Simulation summary

formula & case & functional & remark & mean number of phonons emitted (Huang–Rhys factor) on relaxing in charge state 0 from the charge -1 geometry & effective phonon energy at charge 0, 0/-1 configuration coordinate [meV] & mean number of phonons emitted (Huang–Rhys factor) on relaxing in charge state -1 from the charge 0 geometry & effective phonon energy at charge -1, 0/-1 configuration coordinate [meV] & PL band width W(0 K) for hole capture by the -1 state [eV] \\
\hline
α-quartz silicon(IV) oxide & sulfur-on-oxygen substitution next to a tin-on-silicon substitution, total magnetic moment 0 μB for q = 0 and 1 μB for q = -1 & HISS & one vibration describes it poorly; such values missed their lab check & 84 & 20 & 67 & 25 & 0.61 \\